Simulation summary

Formula & System & Method & Remark & Result \\
\hline
Mo solute at the (11$\bar{2}$4)[1$\bar{1}$00] STGB in hcp Ru & dopant on Ru site, 3.1 dopant atoms/nm² & r2SCAN + Landauer transport & this method missed its lab check on pure metals' clean boundaries; may not be converged & impurity-induced excess boundary resistance (resistance × area) 0.004 fΩ m²; RA 0.746 fΩ m²; average probability of electron reflection 56.8 %; area-normalized Landauer conductance 0.7610 ×10¹⁵ S/m² \\
fcc Cu Σ11 (113)[1$\bar{1}$0] symmetric tilt GB with Sc at the boundary & dopant on Cu site, 1.18 dopant atoms/nm² & PBEsol + Landauer transport & the same calculation in r2SCAN missed its lab check on pure metals' clean boundaries; may not be converged & impurity-induced excess boundary resistance (resistance × area) 0.0975 fΩ m²; RA 0.163 fΩ m²; average probability of electron reflection 15.6 %; area-normalized Landauer conductance 0.9594 ×10¹⁵ S/m² \\
Cl substituting for Al at the Σ7 (321)[-111] symmetric tilt grain boundary in CsCl-type RuAl & 3.0 solute atoms per nm² & PBEsol + Landauer transport & the same calculation in r2SCAN missed its lab check on pure metals' clean boundaries; the solute changed the boundary's structure; may not be converged & impurity-induced excess boundary resistance (resistance × area) 0.46 fΩ m²; RA 1.53 fΩ m²; average probability of electron reflection 67.6 %; area-normalized Landauer conductance 0.4428 ×10¹⁵ S/m² \\
interstitial carbon at the asymmetric 48.9° Σ51 boundary (1 $\bar{4}$ 0)/($\bar{1}$0 $\bar{2}$ 7) in body-centred cubic molybdenum & site at rank 64 of 123 in descending stability according to a machine-learned interatomic potential, solute atoms per area 0.81 nm⁻² & LAK + Landauer transport & the same calculation in r2SCAN missed its lab check on pure metals' clean boundaries & impurity-induced excess boundary resistance (resistance × area) 0.056 fΩ m²; RA 1.12 fΩ m²; ⟨R⟩ for electrons impinging from the (1 $\bar{4}$ 0) grain 57.7 %; ⟨R⟩ for electrons impinging from the ($\bar{1}$0 $\bar{2}$ 7) grain 55.7 %; area-normalized Landauer conductance 0.5055 ×10¹⁵ S/m² \\
Al at the Σ5 (310)[001] symmetric tilt grain boundary in fcc Rh & substituting for Rh, 4.38 solute atoms per nm² & LAK + Landauer transport & the same calculation in r2SCAN missed its lab check on pure metals' clean boundaries; may not be converged & impurity-induced excess boundary resistance (resistance × area) 0.209 fΩ m²; RA 0.711 fΩ m²; average probability of electron reflection 62.9 %; area-normalized Landauer conductance 0.8842 ×10¹⁵ S/m² \\
interstitial boron at the Σ3 (111)[1$\bar{1}$0] symmetric tilt grain boundary in NiAl with the CsCl structure & segregant areal density 7.04 nm^-2 & LAK + Landauer transport & the same calculation in r2SCAN missed its lab check on pure metals' clean boundaries; the solute changed the boundary's structure; may not be converged & impurity-induced excess boundary resistance (resistance × area) 0.451 fΩ m²; RA 1.17 fΩ m²; average probability of electron reflection 55.8 %; area-normalized Landauer conductance 0.4770 ×10¹⁵ S/m² \\